Calculated properties

[LAK on r2SCAN geometries] a-In–Ga–Zn–O with cation ratio In:Ga:Zn = 2:1:3, In atom (bonded to 5 O; to 6 O without the defect; 2.51 Å from the defect) at interstitial H (charge -1; as a hydroxyl; nearest metals In at 2.5 Å, Zn at 2.7 Å, In at 2.8 Å, In at 2.8 Å and In at 3.1 Å) (remark: such values missed their lab check, which had only other elements; a learned potential made the glass; it may ionize in a larger cell; metals trap two of the electrons, and in HSE06 such forms are almost never as stable as charge +1; includes a lasting rearrangement of the glass): C_Q(¹¹⁵In) = 356 MHz
[r2SCAN + Kubo-Greenwood on PBEsol geometries] a-Cu₆₅C₃₅, melt-quenched, atoms at rest (remark: this method missed its lab check on glasses; the cells have too few levels near the Fermi level for a sure extrapolation; the true value may be far higher, owing to localization; some light atoms bonded to each other; not fully relaxed; a learned potential made the glass): ρ_res = 341 μΩ-cm
[LAK on r2SCAN geometries] amorphous InGaZnO4, nearest metal to an H on metal at interstitial H (charge -1) (remark: such values missed their lab check; a learned potential made the glass; some sites include a lasting rearrangement of the glass; most sites probably have a lower form): zinc-67 quadrupolar coupling magnitude C_Q averaged across 30 sites where the atom is zinc = 20.1 MHz, ⁶⁷Zn NMR quadrupolar coupling magnitude abs(C_Q), lowest of 30 Zn sites = 10.0 MHz, max abs(C_Q) of ⁶⁷Zn over 30 sites where the atom is Zn = 35.9 MHz, spread (1 s.d.) in the absolute value of the nuclear quadrupole coupling constant C_Q of ⁶⁷Zn among 30 sites where the atom is zinc = 6.7 MHz, size of the quadrupole coupling C_Q of ⁶⁷Zn (mean over the 18 sites where it's bonded to 3 O and 1 H) = 21.7 MHz, size of the quadrupole coupling C_Q of ⁶⁷Zn (mean over the 12 sites where it's bonded to 4 O and 1 H) = 17.8 MHz
[r²SCAN] tetragonal molybdenum disilicide (I4/mmm), Ag hopping between interstitial positions (remark: not checked against measurements): migration barrier within the (001) plane = 2.53 eV, migration barrier in all three dimensions = 3.23 eV
[HISS] an N vacancy near the interface of Si3N4 on Si(001), 2.1 Å into the amorphous Si3N4 from interface 1, at a site bonded to 3 Si, Fermi level at the VBM of Si, against N2 molecules (remark: one site in one model; not checked against measurements): formation energy, charge state +1 = 3.48 eV, formation energy, charge state 0 = 4.21 eV, formation energy, charge state -1 = 5.91 eV
[LAK on r2SCAN geometries] amorphous In-Ga oxide (In:Ga = 2:1), In atom (neighbours O at 2.06, 2.08, 2.11, 2.15 and 2.44 Å; nearest metal In at 3.26 Å; 5.48 Å from the defect) at an O vacancy holding one H (charge 0; as H on metal; the missing O was bonded to 2 In and 1 Ga; nearest metals Ga at 1.9 Å, In at 2.2 Å, In at 2.3 Å, In at 3.4 Å and In at 3.5 Å) (remark: not checked against measurements; a learned potential made the glass; the isotropic part lacks core polarization; this form is never the stable one in HSE06): isotropic hyperfine parameter a for In-115 = 55.1 MHz, smallest-magnitude principal value of the ¹¹⁵In hyperfine tensor = 53.5 MHz, middle eigenvalue of the In-115 hyperfine matrix (ordered by magnitude) = 54.1 MHz, A_max(¹¹⁵In) (hyperfine principal value of largest magnitude) = 57.8 MHz
[r2SCAN+rVV10] adsorbed ZrCl₄ on clean TiN(100), coverage 0.86 per nm², intact (remark: this method missed its lab check): adsorbate binding energy Eb (more negative = stronger binding) = -3.86 eV
[GGA-PBEsol] H at the Ru(0001)/TiN(111) coincidence interface with N-terminated TiN, one solute atom per 1.01 nm², matched at 16:13 surface cells, rotated by 13.9°, TiN strained by 0.3% and 0.3% (remark: the same calculation in r2SCAN missed its lab check; an idealized interface, with no sites tried inside the TiN): solute-induced change in the work of separation per solute atom in the Rice-Wang model, solute on the TiN side after fracture (negative = embrittling) = -1.63 eV
[r²SCAN] a-In–Ga–Zn–O with cation ratio In:Ga:Zn = 2:1:1, Zn atom (bonded to 5 O at 1.97 to 2.19 Å), defect-free, quenched sample 7 (remark: such values missed their lab check; a learned potential made the glass): ⁶⁷Zn quadrupole coupling constant (C_Q) = 21.5 MHz, electric field gradient asymmetry parameter = 0.47
[r²SCAN] m-hafnium oxide, N-N pair (N_{O}–N_{O}), charge +4, at a 3-fold site of O, C1 symmetry, local vibrational mode: the only one, mainly a stretch of N-N (remark: its lab check passed, but had no case like this): ¹⁴N → ¹⁵N isotope shift of the harmonic frequency with both defect N atoms substituted = -75.5 cm-1
[optB88-vdW//r2SCAN+rVV10] amorphous SiO₂ with 4.1 OH/nm², reaction O-[C3H9Si]* + Mo(NtBu)2(NMe2)2 → O-Mo(NtBu)2(NMe2)* + [C3H9Si]NMe2 (Mo(NtBu)2(NMe2)2 = bis(tert-butylimido)bis(dimethylamido)molybdenum) at a full inhibitor layer of (dimethylamino)trimethylsilane (bound by SiMe3(NMe2) + H* → SiC3H9* + C2H7N; 2.8 per nm²), 1.45 nm² cell (remark: not checked against measurements; one patch of a glass that a learned potential made; the slab has a lower form): ΔE_rxn (separated reactants → adsorbed products) = 0.95 eV, reaction energy between isolated reactants and isolated products = -0.04 eV
[optB88-vdW//r2SCAN+rVV10] bare Pt(111) slab, full inhibitor layer of butanal (bound by butanal → C4H7O* + ½ H2), 1.67 nm² cell, 5.4 molecules per nm² (remark: r2SCAN+rVV10 missed its lab check on layers' densities and losses): mean ΔE_rxn per molecule = -1.16 eV, ΔE for re-adding the most weakly bound molecule to the layer = -0.82 eV
[rev-vdW-DF2] adsorbed CCC on Co/Si-terminated CoSi(100): closest C(ads)–Si(surf) contact = 1.81 Å, closest C(ads)–Co(surf) contact = 1.97 Å, maximum C-C bond length within the adsorbate = 1.41 Å
[DD-PBE0 on HSE06 geometries] baddeleyite (zirconia), vacancy-vacancy pair (V_{O}–V_{O}), charge -1, spin 1/2, on the O site with 4 Zr at a mean 2.21 Å and the O site with 4 Zr at a mean 2.21 Å, about Ci symmetry, nucleus: O with 3 Zr at 2.05 to 2.13 Å, 3.66 Å from the atom with the most spin, mean of 2 alike: ¹⁷O A_iso = -3.25 MHz, ¹⁷O anisotropic HFCC A_aniso (A∥ = A_iso + 2A_aniso) = -1.52 MHz, ¹⁷O CQ = 0.54 MHz, ∫(ρ↑ − ρ↓) dV over the atom's Voronoi cell = 0.028 electrons
[PBEsol ΔSCF on r2SCAN+rVV10 geometries] bare Ir(111), In atom (in CH3In; bonded to C, and to 3 Ir of the surface) of reacted InMe3 (split into CH3In (on Ir) and 2 × CH3 (on Ir)), coverage 0.98 per nm² (remark: not checked against measurements; other products may be lower): core-level In 3d5/2 binding-energy shift (relative to In bonded to 3 C in gaseous InMe3, after adding the adsorbate-free surface's work function) = -1.04 eV
[ωB97X-D3(BJ)] the gas-phase oxidative addition RhCl(CO)2 + NH3 → RhH(NH2)Cl(CO)2: molar activation entropy from infinitely separated reactants along the singlet reaction path at 1 bar and 298 K = -155.1 J/(mol K), zero-point energy correction to the activation enthalpy from separated reactants (singlet pathway) = -1.9 kJ/mol